DFT results

With HSE06 on r²SCAN geometries, we obtain for a Zn atom (bonded to 3 O and 1 H; to 4 O without the defect; 2.24 Å from the defect) at an O vacancy holding one H (charge -1; as H on metal; the missing O was bonded to 1 Ga and 2 Zn; nearest metals Ga at 1.8 Å, Zn at 2.3 Å, Zn at 2.7 Å, In at 3.1 Å and Ga at 3.8 Å) in amorphous InGaZnO4 of low density (4.75 g/cm³) (remark: such values missed their lab check; a learned potential made the glass; metals trap two of the electrons, and in HSE06 such forms are almost never as stable as charge +1) a quadrupole coupling C_Q of ⁶⁷Zn of 48.6 MHz.